When B-site gallium with a neighboring hydrogen adatom in a substrate-free single layer of h-BN is calculated with r2SCAN+rVV10 (remark: depends on the cell's size; not checked against measurements), the pair binding energy (energy cost of separating the pair) for neutral defects is 1.93 eV. We ran rev-vdW-DF2 on Y on Mo's site beside an adatom of H in free-standing monolayer 2H-MoS2 (remark: the same atoms are lower as another defect; not checked against measurements) and found that its pair binding energy (energy cost of separating the pair) for neutral defects is 1.54 eV.